First-principles data

r2SCAN+rVV10//rev-vdW-DF2 run on elementary step COOH* + * → COH* + O* on Ir(100) (remark: the same calculation in rev-vdW-DF2 missed its lab check) finished: activation energy (E_a) relative to the adsorbed reactant state = 0.86 eV
HSE06 (relaxed in HSE06) + transition-state theory with r2SCAN prefactors run on Cl on O's site in amorphous In2O3, mean over sites (remark: a learned potential made the glass; not checked against measurements; a lower hop is often missed; one hop doesn't show how mobile it is) finished: log10 of the Cl hopping rate in s⁻¹ over the lowest barrier, charge state +1, at 100 °C = -1.2, log10 of the Cl hopping rate in s⁻¹ over the lowest barrier, charge state +1, at 250 °C = 3.0, log10 of the Cl hopping rate in s⁻¹ over the lowest barrier, charge state +1, at 400 °C = 5.3
HSE run on C vacancy with added 2 H near the interface of SiO2 on the polar faces of 4H-SiC, distance from interface 1 3.8 Å, within 4H-SiC, (0001) Si-face in contact with SiO2 (remark: one site in one model) finished: total spin moment in charge state +1 = 1 μ_B, max. Hirshfeld spin per atom (Si, q = +1) = 0.22 μ_B
ωB97M-V/SMD//B3LYP-D4 run on second transition state in the aqueous cleavage of the Si-O bond of Si(OH)3-OGe(OH)3 (a cluster model of SiGe's oxide) by HF with H3PO4, 3 further explicit waters, etchant at 1 mol/L, its parts already together, associative path; at this point: H transfer finished: Si-O Wiberg bond order (bond to the leaving group) = 0.44, net atomic charge of the silicon centre from intrinsic atomic orbitals = 1.93 e, IAO charge q(O) of the leaving atom = -0.86 e